Calculated properties

[r2SCAN] Ba2ZnF6 (space group I4/mmm): incompressibility = 67 GPa
[r2SCAN] Y2Ga3Al3(BO3)8 (space group #1): non-SOC r2SCAN band gap = 5.87 eV
[r2SCAN] HfTi2Te (space group #62): DOS at E_F with SOC = 0.79 per eV per atom
[r2SCAN+rVV10] C6H8Cl4N4Pd (space group #14): incompressibility = 25 GPa
[r2SCAN] Ti2PtCu2AuZn2 (space group P-4m2): imaginary part of the interband dielectric function at 0.5 eV = 13, imaginary part of the interband dielectric function at 0.75 eV = 25, imaginary part of the interband dielectric function at 1 eV = 48, imaginary part of the interband dielectric function at 1.25 eV = 30, imaginary part of the interband dielectric function at 1.5 eV = 23, imaginary part of the interband dielectric function at 2 eV = 18
[r2SCAN] TaW14Mo (space group Cmmm): average Bader charge of Ta = 0.80 e, average Bader charge of W = -0.07 e, average Bader charge of Mo = 0.13 e
[r2SCAN] Sr2Ca(AsO4)2 (space group #166): shear modulus μ = 43.7 GPa, elastic modulus (E) = 114 GPa, Poisson ratio = 0.30, density = 4.65 g cm⁻³, bulk modulus (K) = 94.7 GPa, Ranganathan–Ostoja-Starzewski anisotropy index = 0.43
[r2SCAN] YIrSi2 (space group #71): elastic modulus c44 = 88.7 GPa, elastic modulus c55 = 54.0 GPa, elastic modulus c66 = 77.2 GPa